First-principles data

Compound, Space group, Case, Method, Formation enthalpy [eV]
Zn₅CdSe₅Te, "Cm, no. 8", "Te_Zn⁰ center (site 2 of 5), relative to the pure elements, supercell of 36 atoms", r2SCAN meta-GGA, 3.6
AlB2-type zirconium boride, -, "Nᵢ⁰ center, 24-atom cell, B-rich growth conditions", PET-MAD-S 1.6 (machine-learned potential), 3.1